Simulation summary

PBE0-D4//rev-vdW-DF2 gives solid Zr(C6H10NO)2(NEt2)2 (C6H10NO has SMILES CN=C(C)C=C(C)[O-]) (molecular solid, space group: C2/c, formula units per primitive cell: 2) (remark: the same calculation in rev-vdW-DF2 missed its lab check on differences between like compounds; melting and decomposition are ignored; this method overstates metal-organics' vapor pressures, on average over tenfold) a log10 of the vapor pressure in Pa (25 °C) of -0.1, a log10 of the vapor pressure in Pa (100 °C) of 3.7, a log10 of the vapor pressure in Pa (150 °C) of 5.5, a log10 of the vapor pressure in Pa (200 °C) of 6.8 and a sublimation temperature at a vapor pressure of 1 Torr of 338 K.